With r2SCAN, we obtain for magnesium hydroxide fluoride (Mg(OH)F) [Pnma] a m*_DOS,e of 0.49 mₑ, a hole density-of-states effective mass of 5.66 mₑ, a smallest splitting between the lowest and next conduction bands near the conduction band minimum of 1.52 eV, a m*_e along the lightest axis of 0.49 mₑ, a m*_e along the heaviest axis of 0.50 mₑ and an energy separation between the CBM and the opposite-spin conduction band edge of 0.00 eV.

With r2SCAN+rVV10, we obtain for KTlSiSe3 [C2/m] a m*_DOS,e of 1.57 mₑ, a hole density-of-states effective mass of 2.89 mₑ, a smallest splitting between the lowest and next conduction bands near the conduction band minimum of 0.92 eV, a m*_e along the lightest axis of 0.57 mₑ, a m*_e along the heaviest axis of 2.37 mₑ and an energy separation between the CBM and the opposite-spin conduction band edge of 0.00 eV.

Calculations on MgSnAsP [I212121] with r2SCAN yield a m*_DOS,e of 0.13 mₑ, a hole density-of-states effective mass of 0.89 mₑ, a smallest splitting between the lowest and next conduction bands near the conduction band minimum of 0.45 eV, a m*_e along the lightest axis of 0.14 mₑ, a m*_e along the heaviest axis of 0.14 mₑ and an energy separation between the CBM and the opposite-spin conduction band edge of 0.00 eV.

With r2SCAN, we obtain for BeB2C2 [Pmmn] a m*_DOS,e of 0.37 mₑ, a hole density-of-states effective mass of 3.37 mₑ, a smallest splitting between the lowest and next conduction bands near the conduction band minimum of 1.89 eV, a m*_e along the lightest axis of 0.15 mₑ, a m*_e along the heaviest axis of 0.56 mₑ and an energy separation between the CBM and the opposite-spin conduction band edge of 0.00 eV.

Calculations on LuInO3 [P63cm] with r2SCAN yield a m*_DOS,e of 0.35 mₑ, a hole density-of-states effective mass of 8.73 mₑ, a smallest splitting between the lowest and next conduction bands near the conduction band minimum of 1.02 eV, a m*_e along the lightest axis of 0.36 mₑ, a m*_e along the heaviest axis of 0.37 mₑ and an energy separation between the CBM and the opposite-spin conduction band edge of 0.00 eV.

With r2SCAN, we obtain for GaAlSb2 [P-4m2] a m*_DOS,e of 0.23 mₑ, a hole density-of-states effective mass of 1.03 mₑ, a smallest splitting between the lowest and next conduction bands near the conduction band minimum of 0.89 eV, a m*_e along the lightest axis of 0.14 mₑ, a m*_e along the heaviest axis of 0.14 mₑ and an energy separation between the CBM and the opposite-spin conduction band edge of 0.00 eV.

With a calculation of effective masses (r2SCAN on HSE06's structure, without spin-orbit coupling), we obtain for palmierite-type strontium orthovanadate a m*_DOS,e of 4.90 mₑ, a hole density-of-states effective mass of 8.12 mₑ, a mean hole effective mass m_h* of 3.07 mₑ, a smallest splitting between the lowest and next conduction bands near the conduction band minimum of 0.25 eV, a m*_e along the lightest axis of 2.38 mₑ and a m*_e along the heaviest axis of 2.60 mₑ.

With a calculation of effective masses (r2SCAN on HSE06's structure, without spin-orbit coupling), we obtain for monoclinic GaAlO3 [C2/m] a m*_DOS,e of 0.35 mₑ, a hole density-of-states effective mass of 4.79 mₑ, a mean hole effective mass m_h* of 3.53 mₑ, a smallest splitting between the lowest and next conduction bands near the conduction band minimum of 2.22 eV, a m*_e along the lightest axis of 0.32 mₑ and a m*_e along the heaviest axis of 0.38 mₑ.

Calculations on MgAs2O6 [P-31m] with r2SCAN yield a m*_DOS,e of 0.40 mₑ, a hole density-of-states effective mass of 15.60 mₑ, a smallest splitting between the lowest and next conduction bands near the conduction band minimum of 1.92 eV, a m*_e along the lightest axis of 0.36 mₑ, a m*_e along the heaviest axis of 0.51 mₑ and an energy separation between the CBM and the opposite-spin conduction band edge of 0.00 eV.

With r2SCAN, without spin-orbit coupling, at 300 K, we obtain for Li2SbF5 [Cm] a m*_DOS,e of 1.76 mₑ and a hole density-of-states effective mass of 4.27 mₑ.

With a calculation of effective masses (r2SCAN on HSE06's structure, without spin-orbit coupling), we obtain for HfGeO4 [I41/a] a m*_DOS,e of 2.62 mₑ, a hole density-of-states effective mass of 9.76 mₑ, a mean hole effective mass m_h* of 3.29 mₑ, a smallest splitting between the lowest and next conduction bands near the conduction band minimum of 0.61 eV, a m*_e along the lightest axis of 0.70 mₑ and a m*_e along the heaviest axis of 2.30 mₑ.

With a calculation of effective masses (r2SCAN on HSE06's structure, without spin-orbit coupling), we obtain for Ti3GeO8 [Immm] a m*_DOS,e of 1.39 mₑ, a hole density-of-states effective mass of 1.94 mₑ, a mean hole effective mass m_h* of 1.87 mₑ, a smallest splitting between the lowest and next conduction bands near the conduction band minimum of 0.46 eV, a m*_e along the lightest axis of 0.72 mₑ and a m*_e along the heaviest axis of 5.47 mₑ.

Calculations on Hf(SO4)2 [Pnma] with r2SCAN+rVV10 yield a m*_DOS,e of 4.13 mₑ, a hole density-of-states effective mass of 7.19 mₑ, a smallest splitting between the lowest and next conduction bands near the conduction band minimum of 0.00 eV, a m*_e along the lightest axis of 0.60 mₑ, a m*_e along the heaviest axis of 23.62 mₑ and an energy separation between the CBM and the opposite-spin conduction band edge of 0.00 eV.

With a calculation of effective masses (r2SCAN on HSE06's structure, without spin-orbit coupling), we obtain for calcium chromate(VI) (CaCrO4) [I41/amd] a m*_DOS,e of 1.42 mₑ, a hole density-of-states effective mass of 6.31 mₑ, a mean hole effective mass m_h* of 5.12 mₑ, a smallest splitting between the lowest and next conduction bands near the conduction band minimum of 0.32 eV, a m*_e along the lightest axis of 1.39 mₑ and a m*_e along the heaviest axis of 1.52 mₑ.

With r2SCAN, we obtain for dirubidium pentafluoroaluminate (Rb2AlF5) [P4/mmm] a m*_DOS,e of 0.64 mₑ, a hole density-of-states effective mass of 20.92 mₑ, a smallest splitting between the lowest and next conduction bands near the conduction band minimum of 2.59 eV, a m*_e along the lightest axis of 0.61 mₑ, a m*_e along the heaviest axis of 0.72 mₑ and an energy separation between the CBM and the opposite-spin conduction band edge of 0.00 eV.

Calculations on ordered Cs0.6Na0.4I [Immm] with r2SCAN+rVV10 yield a m*_DOS,e of 0.33 mₑ, a hole density-of-states effective mass of 4.45 mₑ, a smallest splitting between the lowest and next conduction bands near the conduction band minimum of 0.34 eV, a m*_e along the lightest axis of 0.32 mₑ, a m*_e along the heaviest axis of 0.36 mₑ and an energy separation between the CBM and the opposite-spin conduction band edge of 0.00 eV.